{"compound": "AgAlRuTa", "space_group": "I-4m2", "method": "PET-OMat-S (machine-learned potential)", "remark": "without LO-TO splitting", "highest zone-center phonon frequency [cm⁻¹]": 269}